Simulation summary

| formula | symmetry | functional | mean Bader basin volume (Ba) [Å³] | mean Bader basin volume (Cu) [Å³] |
|---|---|---|---|---|
| Ba-Cu compound Ba$_5$Cu$_2$ | C2/c | DFT (r2SCAN) | 44.7 | 45.7 |